Simulation summary

| crystal | space group | experimental value | functional | result |
|---|---|---|---|---|
| MnTe | P4/nmm, #129 | MnTe (P63/mmc): cohesive energy = 585 kJ/mol (heats of formation); MnTe (hexagonal, P63/mmc): density = 6 g/cm³ (298 K) | r2SCAN+rVV10 | density ρ 5.27 g/cm3; E_compound − E_competing phases -135 meV/atom; cohesive energy 3.55 eV/atom |
| RuAs3 | Im-3, #204 | - | DFT-r2SCAN | density ρ 7.02 g/cm3; E_compound − E_competing phases 111 meV/atom; cohesive energy 3.95 eV/atom; DOS(EF) 0.84 per eV per atom |
| pyrochlore Y2Ge2O7 | Fd-3m | - | DFT-r2SCAN | density ρ 5.93 g/cm3; E_compound − E_competing phases -48 meV/atom; cohesive energy 6.12 eV/atom |
| Zr2Nb12N | P4mm, #99 | - | DFT-r2SCAN | density ρ 8.22 g/cm3; E_compound − E_competing phases 27 meV/atom; cohesive energy 6.47 eV/atom; DOS(EF) 1.22 per eV per atom |
| B3AsSe2 | R3m, #160 | - | r2SCAN+rVV10 | density ρ 4.74 g/cm3; E_compound − E_competing phases 55 meV/atom; cohesive energy 4.71 eV/atom |
| BeGaAsTe | Pmn21, #31 | - | r2SCAN+rVV10 | density ρ 5.05 g/cm3; E_compound − E_competing phases 93 meV/atom; cohesive energy 3.48 eV/atom |
| Mn4GeSi3 | R3, #146 | - | DFT-r2SCAN | density ρ 6.40 g/cm3; E_compound − E_competing phases 70 meV/atom; cohesive energy 4.09 eV/atom; DOS(EF) 0.29 per eV per atom |
| CaMgAl4C4 | P-3m1, #164 | - | DFT-r2SCAN | density ρ 3.01 g/cm3; E_compound − E_competing phases 5 meV/atom; cohesive energy 5.13 eV/atom |
| beta-Mg3Sb2 | - | Mg3Sb2 (α, P-3m1): density = 4.01 g/cm³ (calculated from X-ray cell) | DFT-r2SCAN | density ρ 3.57 g/cm3; E_compound − E_competing phases -120 meV/atom; cohesive energy 2.56 eV/atom |
| CeCo4B4-type HoRh4B4 | - | - | DFT-r2SCAN | density ρ 9.89 g/cm3; E_compound − E_competing phases 17 meV/atom; DOS(EF) 0.47 per eV per atom |
| TiTeCl3F5 | Cm, #8 | - | r2SCAN+D3 | density ρ 3.46 g/cm3; E_compound − E_competing phases 33 meV/atom |
| Mo2O3 | P6322, #182 | - | r2SCAN+U | density ρ 6.78 g/cm3; E_compound − E_competing phases 106 meV/atom |
| ScZrMoTc3 | R3m, #160 | - | DFT-r2SCAN | density ρ 8.46 g/cm3; E_compound − E_competing phases 25 meV/atom; cohesive energy 5.97 eV/atom; DOS(EF) 0.83 per eV per atom |
| ScOF | Pca21, #29 | - | DFT-r2SCAN | density ρ 3.95 g/cm3; E_compound − E_competing phases 17 meV/atom; cohesive energy 6.64 eV/atom |
| LiScAl2 | F-43m | - | r2SCAN+rVV10 | density ρ 2.61 g/cm3; cohesive energy 3.53 eV/atom; DOS(EF) 0.325 per eV per atom |
| LaSi2 | P6/mmm, #191 | LaSi2 (β): density = 5.1 g/cm³ (X-ray) | DFT-PBEsol | density ρ 5.15 g/cm3; E_compound − E_competing phases 26 meV/atom; DOS(EF) 0.79 per eV per atom |